First-principles data

We ran DFT (r2SCAN) on orthorhombic MgNb$_2$O$_4$(010) (space group Pbcm, No. 57) (terminated by a half layer of Mg, with 2 O, 2 Nb, 2 O, Mg and 2 O beneath, from the bulk band edges) and found that its ionization potential is 2.10 eV. When marcasite RuP$_2$(110) (P-terminated, with P and 2 Ru beneath, from the bulk band edges) is calculated with DFT (r2SCAN), the ionization potential is 5.67 eV. When O3-NaFeO$_2$(10-17) (terminated by a half layer of Na, with O beneath, from the bulk band edges) is calculated with hybrid DFT (HSE06), the ionization potential is 4.75 eV. When rhombohedral Li$_8$PtO$_6$(2-1-13) (space group R-3, No. 148) (Li-terminated, with Li, Li and O beneath, from the bulk band edges) is calculated with hybrid DFT (HSE06), the ionization potential is 4.88 eV. We ran DFT (r2SCAN) on tetragonal Ba$_3$SiO$_5$(112) (space group I4/mcm, No. 140) (terminated by a half layer of Ba, with O beneath, from the bulk band edges) and found that its ionization potential is 2.45 eV. We ran hybrid DFT (HSE06) on cubic NiAlCr$_4$S$_8$(110) (space group F-43m, No. 216) (terminated by S (out of CrS$_2$), with CrS (out of CrS$_2$), NiAlCr$_2$S$_4$ and CrS$_2$ beneath, from the bulk band edges) and found that its ionization potential is 6.09 eV. We ran hybrid DFT (HSE06) on the (011) surface of NaGaBr4 (space group Pnma) (ending in Br over Br and Br, from the bulk band edges) and found that its ionization potential is 7.81 eV. When orthorhombic SrB$_4$S$_7$(110) (space group Pmn2$_1$, No. 31) (S-terminated, with Sr beneath, from the bulk band edges) is calculated with DFT (r2SCAN), the ionization potential is 5.69 eV. We ran r2SCAN+rVV10 on tetragonal Ag$_2$HgSiTe$_4$(112) (space group I-42m, No. 121) (terminated by 2 Te, with Te beneath, from the bulk band edges) and found that its ionization potential is 5.24 eV. We ran hybrid DFT (HSE06) on orthorhombic LiTbO$_2$(011) (space group Pnma, No. 62) (O-terminated, with Li beneath, from the bulk band edges) (remark: 4f levels left out) and found that its ionization potential is 6.41 eV. When the (110) surface of Ni5O6 (space group C2/m) (ending in O over Ni, from the bulk band edges) is calculated with DFT (r2SCAN), the ionization potential is 5.53 eV. When 2H-BaMnO$_3$(11-20) (space group P6$_3$/mmc, No. 194) (O-terminated, with BaMnO beneath, from the bulk band edges) is calculated with hybrid DFT (HSE06), the ionization potential is 7.05 eV. We ran DFT (r2SCAN) on tetragonal Cu$_2$MgGeSe$_4$(110) (space group I-42m, No. 121) (Se-terminated, with 2 Cu beneath, from the bulk band edges) and found that its ionization potential is 5.71 eV. When monoclinic BaSF(11-2) (space group C2/m, No. 12) (F-terminated, with BaS beneath, from the bulk band edges) is calculated with hybrid DFT (HSE06), the ionization potential is 4.83 eV. We ran DFT (r2SCAN) on hexagonal BaGeTeO$_6$(0001) (space group P-6c2, No. 188) (terminated by a half layer of Ba, with 3 O beneath, from the bulk band edges) and found that its ionization potential is 4.30 eV. When the (001) surface of RbH2I3O9 (space group P1) (ending in IO (out of IO2) over H (out of HI) and O, from the bulk band edges) is calculated with DFT (r2SCAN), the ionization potential is 6.28 eV. When the (0001) surface of Sr2MgH6 (space group P-3m1) (ending in Sr over 3 H, from the bulk band edges) is calculated with hybrid DFT (HSE06), the ionization potential is 4.16 eV. When tetragonal Ba$_4$SrSn$_5$O$_{15}$(001) (space group P4/mmm, No. 123) (BaO-terminated, with SnO$_2$, BaO, SnO$_2$ and SrO beneath, from the bulk band edges) is calculated with DFT (r2SCAN), the ionization potential is 3.90 eV. We ran hybrid DFT (HSE06) on tetragonal ordered In$_{0.75}$Al$_{0.25}$Sb(110) (space group I-42m, No. 121) (Sb-terminated, with 2 In beneath, from the bulk band edges) and found that its ionization potential is 4.90 eV. We ran hybrid DFT (HSE06) on the (211) surface of cubic BaTiO3 (space group Pm-3m) (ending in half a plane of O over BaTiO, from the bulk band edges) and found that its ionization potential is 6.80 eV. We ran hybrid DFT (HSE06) on the (100) surface of LiSrN (space group P42/mmc) (ending in half a plane of Li2N over Sr2N, from the bulk band edges) and found that its ionization potential is 3.09 eV. We ran r2SCAN+rVV10 on tetragonal Bi$_2$OS$_2$(001) (space group P4/nmm, No. 129) (S-terminated, with Bi beneath, from the bulk band edges) and found that its ionization potential is 5.30 eV. We ran DFT (r2SCAN) on tetragonal Sr$_2$CuGe$_2$O$_7$(110) (space group P-42$_1$m, No. 113) (GeO-terminated, with 2 O beneath, from the bulk band edges) and found that its ionization potential is 5.69 eV. We ran hybrid DFT (HSE06) on the (110) surface of Cu2ZnSiTe2Se2 (space group C2) (ending in half a plane of Zn over Te, from the bulk band edges) and found that its ionization potential is 4.89 eV. We ran r2SCAN+U on triclinic FeSnF$_4$(001) (space group P-1, No. 2) (Sn-terminated, with 2 F beneath, from the bulk band edges) and found that its ionization potential is 4.98 eV. We ran DFT (r2SCAN) on hexagonal Y$_2$O$_2$S(10-10) (space group P-3m1, No. 164) (terminated by a half layer of S, with YO beneath, from the bulk band edges) and found that its ionization potential is 6.24 eV. When tetragonal In$_2$TeS$_2$(110) (space group I4$_1$md, No. 109) (In-terminated, with a half layer of S and Te beneath, from the bulk band edges) is calculated with hybrid DFT (HSE06), the ionization potential is 6.08 eV. When rhombohedral Mg$_3$Ga$_2$S$_6$(11-20) (space group R3, No. 146) (Ga$_2$S$_3$-terminated, with S beneath, from the bulk band edges) is calculated with hybrid DFT (HSE06), the ionization potential is 7.01 eV. We ran r2SCAN+U on the (011) surface of NiWO4 (space group P2/c) (ending in O over Ni, from the bulk band edges) and found that its ionization potential is 6.66 eV. When the (001) surface of CsFeCl4 (space group Pnma) (ending in Cl over Cl and CsCl2, from the bulk band edges) is calculated with r2SCAN+U+rVV10, the ionization potential is 7.92 eV. We ran r2SCAN+U on monoclinic NiMnIn$_2$O$_6$(111) (space group P2$_1$/c, No. 14) (terminated by 3 O, with O beneath, from the bulk band edges) and found that its ionization potential is 6.62 eV. We ran hybrid DFT (HSE06) on the (010) surface of C2H6N4O4PRb (space group Fdd2) (ending in H (out of NH) over NH (out of NH2), CO, O, H (out of NH2), NH, RbP, N (out of NH) and NH2, from the bulk band edges) and found that its ionization potential is 6.60 eV.